DFT results

When LiPt2CdH (space group No. 123) is calculated with r2SCAN, the interband contribution to ε2 at 3 eV is 9.8 and the interband contribution to ε2 at 5 eV is 6.5.

When Cs2CeSc2S6 (space group No. 12) is calculated with r2SCAN+rVV10, the minimum Sc–S interatomic distance is 2.61 Å, the minimum Ce–S interatomic distance is 2.72 Å and the minimum Cs–S interatomic distance is 3.43 Å.

When Ta5MoMn4 (space group No. 123) is calculated with r2SCAN, the maximum ρλ over the transport axes is 22.3 ×10⁻¹⁶ Ω m².

We ran r2SCAN+rVV10 on SrCu2SnSe4 (copper strontium tin selenide) (space group No. 23) and found that its m*_DOS (electrons) is 0.44 m0, its effective density of states at the conduction band edge at room temperature is 7.4e+18 per cm³, its spacing of the two lowest CBs is 1.44 eV, its hole effective mass is 0.47 m0, its density-of-states mass md* for holes is 0.50 m0 and its Nv at room temperature is 8.8e+18 per cm³.

We ran r2SCAN on Sr2Au3Al5 (space group Ibam) and found that its strontium 4d density of states at the Fermi energy per eV per strontium atom is 0.48, its gold 5d density of states at the Fermi energy per eV per gold atom is 0.088 and its aluminum 3p density of states at the Fermi energy per eV per aluminum atom is 0.42.

When Ag3Zn2Al (space group No. 65) is calculated with r2SCAN, the ωp is 7.58 eV, the Fermi velocity vF (rms) is 13.3 ×10⁵ m/s, the ρλ is 11.8 ×10⁻¹⁶ Ω m², the minimum plasma frequency is 7.15 eV, the ωp,max is 8.27 eV and the resistivity × MFP along the best axis is 9.97 ×10⁻¹⁶ Ω m².

When V3O7 (trivanadium heptaoxide) (space group No. 59) is calculated with r2SCAN+U+rVV10, the mean atomic volume is 12.1 A^3/atom.

When Ta3Ir (space group No. 223) is calculated with r2SCAN, the ⟨V_Bader⟩(Ta) is 14.9 Å3 and the ⟨V_Bader⟩(Ir) is 23.2 Å3.